compound, space group, method, density of states within about 0.4 eV of the Fermi energy [states/eV per atom], spin polarization around the Fermi energy [%], max. atomic spin moment ms [Bohr magnetons]
orthorhombic Mg6Sc11MnSi12, "Amm2, orthorhombic", hybrid DFT (HSE06), 0.297, 8.03, 4.337